Calculated properties

Within PW91, GaInSc4N6 [No. 6] is found to have a theoretical electronic band gap of 1.05 eV. Within r²SCAN, V2Ta2CN3 [No. 12] (on the lattice of Ta2Nb2CN3) is found to have a theoretical electronic band gap of 0.00 eV. Experimentally, unstrained TiO2 (rutile, P42/mnm) has a band gap of 3.0 eV (bulk). rutile titanium dioxide (-1.5% biaxial strain in the (001) plane) was studied in GW (G0W0 from PBE), where its theoretical electronic band gap equals 3.17 eV. Hf2PbBaO6 [No. 123] was studied in HSE06@PBE, where its theoretical electronic band gap equals 4.89 eV.